Compound, Symmetry, Theory, Remark, Result
LiZn2AlSe4, I-42m, GGA-PBEsol, -, bulk elastic modulus 52 GPa
VCo3Zn2, P4/mmm, HSEsol, without LO-TO splitting, highest phonon wavenumber at q = 0 (without LO–TO splitting) 309 cm-1